DFT results

crystal  space group  case  functional  remark  result
c-BN:Se (F-43m) with Se_N on 6.25% of N sites, 5.3×10²¹ cm⁻³  -  periodic array of neutral dopants, at the undoped r2SCAN lattice, no spin-orbit coupling  r²SCAN  not checked against measurements  energy shift upon doping of the lowest component of the split valence band maximum -1.368 eV; spectral weight of the lowest sublevel of the split valence band edge 14 %; doping-induced shift of the second-lowest VBM-derived level 0.313 eV; VBM spectral weight (second split component from the bottom) 82 %
4H-silicon carbide  -  complex of a Si-on-C antisite defect and a C-on-Si antisite defect (Si$_\text{C}$–C$_\text{Si}$), in its lowest form at each charge  HSE  not checked against measurements  lowest eigenvalue of the elastic dipole tensor in charge state 0 (positive for lattice expansion) 5.8 eV; middle principal value of the elastic dipole tensor P$_{ij}$ at q = 0 (positive = expands the crystal) 6.3 eV; largest principal value of the elastic dipole tensor in charge state 0 (positive for lattice expansion) 7.1 eV
rhombohedral bismuth telluride  No. 166  K incorporated on the Bi sublattice (K$_\text{Bi}$)  DD-RSH-CAM  -  shortest K–Te bond length, q = -2 3.33 Å; displacement of K from the lattice site in charge state -2 0.03 Å
clean (110) surface of RuO$_{2}$  -  etch step CH3F(g) → CH3 (on 1 Ru) + F (on 1 Ru) (CH3F breaking its C-F bond), 1.18 nm² cell  r²SCAN+rVV10  not checked against measurements; r2SCAN+rVV10's magnetism here may be an artefact  E$_{ads}$ of the reactant prior to reaction (more negative = stronger binding) -0.93 eV; product energy with respect to the separated reactants -0.97 eV
zinc-blende gallium arsenide  -  complex of Si incorporated on the Ga sublattice and O incorporated on the As sublattice (Si$_\text{Ga}$–O$_\text{As}$), charge -1, spin 1/2, about Cs symmetry, nucleus: Si with 1 O at 1.60 Å and 3 As at 2.37 to 2.50 Å, part of the defect, 3.8 Å from the atom with the most spin  HSE  this charge is never the stable one; rough, as it's sensitive to the k-mesh; the isotropic part lacks core polarization  ²⁹Si a$_{iso}$ 0.50 MHz; axial spin-dipolar term b of the ²⁹Si A-tensor (A∥ = a$_{iso}$ + 2b) 0.13 MHz
atomic N on the bare rutile GeO$_{2}$(110) surface  -  coverage 0.93 per nm²  r²SCAN+rVV10  -  deformation energy of the surface 2.11 eV; interaction energy of the strained adsorbate and surface in the distortion/interaction analysis -3.22 eV; non-local dispersion part of the adsorption energy -0.13 eV; ΔZPE of adsorption 0.08 eV; highest harmonic wavenumber of the adsorbate 807 1/cm
Mo(110)-(2×1)-O, 0.5 ML O in threefold hollow sites  -  one impact of a neutral 50 eV Ar atom, incident at 55° from the normal, on a line that passes 1.28 Å from O 1.1 Å above the top and 1.56 Å from Mo at the top, slab at 0 K, depths below the host's highest atom, negative above it  r²SCAN molecular dynamics  one trajectory, not a mean  distance of the incident particle from the nearest target atom 26.8 fs into the simulation 2.11 Å; distance of the incident particle from the nearest target atom 31.5 fs into the simulation 2.18 Å; distance of the incident particle from the nearest target atom 50.7 fs into the simulation 1.68 Å; distance of the incident particle from the nearest target atom 61.7 fs into the simulation 1.76 Å; distance of the incident particle from the nearest target atom 80.2 fs into the simulation 2.67 Å; distance of the incident particle from the nearest target atom 104 fs into the simulation 3.93 Å
elementary step CH$_{3}$CH$_{2}$I* → C$_{2}$H$_{5}$* + I* on O-covered Ru(0001) with 9.8 preadsorbed O atoms per nm²  -  1.02 nm² cell  rev-vdW-DF2  not checked against measurements; the layer rearranges into a higher form than its reference, and a lower one may exist  Δ$_{r}$E for separately adsorbed species -0.60 eV